First-principles data

Q: What does MACE-MPA-0 (machine-learned potential) give for tetragonal HgHf₂Ti (P4/mmm)?
A: The formation energy from the elements is -0.06 eV per atom.